zinc-blende ZnS [F-43m], Bi on Zn's site; hybrid DFT (HSE06) (remark: this charge state isn't settled); distance from the Bi atom to its nearest neighbour, S (charge +2) 2.57 Å; displacement of the Bi atom from the lattice site (charge +2) 0.04 Å
zinc-blende CdS [F-43m], Bi on S's site; hybrid DFT (HSE06); distance from the Bi atom to its nearest neighbour, S (charge +5) 2.55 Å; displacement of the Bi atom from the lattice site (charge +5) 1.97 Å; distance from the Bi atom to its nearest neighbour, S (charge +3) 2.63 Å; displacement of the Bi atom from the lattice site (charge +3) 1.45 Å; distance from the Bi atom to its nearest neighbour, Cd (charge +1) 2.81 Å; displacement of the Bi atom from the lattice site (charge +1) 0.04 Å